WC gives the (110) facet of rocksalt AlN (21.5 Å film) (remark: doubtful: it includes the strain energy of another functional's geometry) a surface energy of 3.38 J/m2. SevenNet-l3i5 (machine-learned potential) gives the (100) surface of NbVO5 [Pmn21] (9.3 Å film) a surface energy of 0.55 J/m2. PET-OMAD-S (machine-learned potential) gives the (110) facet of Cu1 Li1 O1 [I4/mmm, no. 139] (6.0 Å film) a surface energy of 0.42 J/m2. SCAN predicts that the (001) surface of TiO2 [Pnma] (13.5 Å film) (remark: doubtful: it includes the strain energy of another functional's geometry) has a surface energy of 0.86 J/m2. Experiment gives TiO2 (rutile, P42/mnm) a mean surface energy of 2.2 J/m² (surface enthalpy). PET-OMat-S (machine-learned potential) predicts that the (001) facet of face-centered cubic Pt (11.8 Å film) has a surface energy of 1.89 J/m2. Measurements on Pt (Fm-3m) find a mean surface energy of 2.28 J/m² (polycrystal). DFT (PBEsol) gives the (010) facet of ordered Mg<sub>0.5</sub>Zn<sub>0.5</sub>O [Cm, no. 8] (6.5 Å film) a surface energy of 1.25 J/m2. DFT (PBEsol) gives the (11-20) facet of B2 N1 P1 [R3m, no. 160] (7.2 Å film) a surface energy of 0.72 J/m2. PET-OMAD-S (machine-learned potential) gives the (0001) surface of beta-Si3N4 [P63/m] (5.8 Å film) a surface energy of 2.75 J/m2. When Si3N4 (phase not stated) is measured, the mean surface energy is 1.8 J/m² (clean powder).